According to HSE06, KIn2ClBr2 in I4/mmm has a calculated smallest direct gap of 2.385 eV, a directionally averaged hole effective mass (harmonic mean) of 0.394 m0, an isotropic shear modulus μ (Hill approximation) of 6.29 GPa, an E_Hill of 16.71 GPa, a c11 of 25.39 GPa and a c12 of 17.21 GPa.
At the r2SCAN level, SiO2 in C2 (+0.75% uniaxial strain along [100]) shows a wavenumber of the lowest-lying optical phonon at the Brillouin zone centre (negative if imaginary) of 51.19 cm-1, a one-third of the trace of the high-frequency dielectric tensor of 1.975 and a static refractive index n(0) averaged over directions of 1.405. Measurements on unstrained SiO2 (amorphous) find an electronic permittivity of 2.15 (high-frequency dielectric constant). Measurements on unstrained SiO2 (quartz, P3121) find a refractive index of 1.544 (optical frequencies).
At the WC level, GaB2P3 in P3m1 (biaxial ε∥ = -1.6%, (0001) plane) shows an average volume per atom of 14.0 Å³/atom.
At the Stillinger-Weber (force field) level, Cd4ZnSeTe4 in R3m shows an average volume per atom of 31.5 Å³/atom.
At the HSE06 level, L12 NbZn3 in Pm-3m shows a formation energy per atom of -0.17 eV atom⁻¹.
According to MACE-MPA-0 (machine-learned potential), YAuO2 in R-3m has a K0 of 118 GPa.
At the PBEsol level, ZnTlAlS3Te in P1 shows an isotropic aggregate VS of 1.930 km/s and a ΘD (elastic) of 220.5 K.
According to PET-MAD-S 1.6 (machine-learned potential), HfZrTi2Ni4Ge4 in Pm (remark: without LO-TO splitting) has a highest optical phonon frequency at Γ of 293 cm-1.
According to PBEsol, Ga2Si in C2/m (remark: doubtful) has an average nearest-neighbor distance of 2.696 Å, a unit-cell parameter c of 7.625 Å and a conventional unit cell angle β of 106.3 deg.
At the PBEsol level, Co3Ag2Ru3 in P3m1 (remark: not the ground state) shows a formation energy per atom of 0.28 eV atom⁻¹.
According to PBEsol, A15 Mo3Al has an average volume per atom of 14.9 Å³/atom.
According to r2SCAN, Zn3STeSe in Cc has a mean separation ⟨d⟩ between selenium and its 4 closest neighbors of 2.467 Å and a mean separation ⟨d⟩ between tellurium and its 4 closest neighbors of 2.618 Å.